{"formula": "HfSiO4 (amorphous)", "case": "one Kr atom, diffusion bottleneck of a single cell, in an Hf2Si5O7 ring, centered 2.26 Å from the closest atom of the guest-free glass, closest contact d(Kr–O) = 2.74 Å", "xc": "r²SCAN on r²SCAN+rVV10 geometries", "remark": "not checked against measurements; a learned potential made the glass", "activation energy of permeability (peak of the lowest-barrier path across the glass, gas-phase reference) [eV]": 2.20, "overall diffusion barrier along the optimal minimum-energy path (MEP) through the glass, referenced to the lowest-energy site [eV]": 2.28}
{"formula": "the aqueous conversion of [In(C2H4NO2)(H2O)4]²⁺ (octahedral, singlet, ligand bound by 1 amine N and 1 carboxyl O) to [In(C2H5NO2)(OH)(H2O)4]²⁺ (octahedral, singlet, ligand bound by 1 carboxyl O, protonated at amine N)", "case": "balanced by liquid water; ligand, in any protonation state: glycinate", "xc": "r²SCAN-D4/SMD//B3LYP-D4 with no outer waters", "remark": "not checked against measurements", "standard Gibbs energy change (ΔG°, 25 °C) [kJ/mol]": 6.5}